1. KBa2O6I [R-3]: PBEsol lowest optical-branch frequency at the BZ center (negative for an imaginary mode) 54.09 cm-1
2. CuAgCdPbSe₂Te₂ [P1]: PET-MAD-S 1.6 (machine-learned potential) lowest optical-branch frequency at the BZ center (negative for an imaginary mode) 34.52 cm-1
3. hcp Cd [P63/mmc]: r2SCAN lowest optical-branch frequency at the BZ center (negative for an imaginary mode) 35.40 cm-1
4. CuSn2Sb3 [Cm]: MACE-MPA-0 (machine-learned potential) lowest optical-branch frequency at the BZ center (negative for an imaginary mode) 26.97 cm-1